Calculated properties

Q: What does r²SCAN on r²SCAN+rVV10 geometries give for a freestanding (110)-oriented Hf₀.₅Zr₀.₅O₂ thin film 8 cation layers thick, cut from the ferroelectric orthorhombic Pca2_1 phase (c-axis polarization, alternating hafnium and zirconium planes, H₂O uptake of 4 per 37 Å² per side) (remark: not checked against measurements)?
A: The formation energy relative to monoclinic P21/c bulk and gas-phase H₂O at 0 K is -137.9 meV per cation and the bulk energy difference ΔE, parent phase minus monoclinic (P21/c) phase is 55.3 meV per cation.

Q: What does r²SCAN+rVV10 give for a freestanding (100)-oriented antipolar Pbca ZrO₂ thin film with a thickness of 6 cation layers (indices for (a, b, c) = (10.1, 5.3, 5.1) Å, 1 H₂O(ads) per 27 Å² on each side) (remark: not checked against measurements)?
A: The formation energy relative to monoclinic P21/c bulk and gas-phase H₂O at 0 K is 289.4 meV per cation and the bulk energy difference ΔE, parent phase minus monoclinic (P21/c) phase is 21.0 meV per cation.

Q: What does r²SCAN on r²SCAN+rVV10 geometries give for an unsupported 6-cation-layer HfO₂ (001) slab cleaved from the centrosymmetric orthorhombic Pbcn phase (indices for (a, b, c) = (4.9, 5.7, 5.2) Å, 1 H₂O(ads) per 28 Å² on each side) (remark: not checked against measurements)?
A: The formation energy relative to monoclinic P21/c bulk and gas-phase H₂O at 0 K is 311.7 meV per cation and the bulk energy difference ΔE, parent phase minus monoclinic (P21/c) phase is 92.7 meV per cation.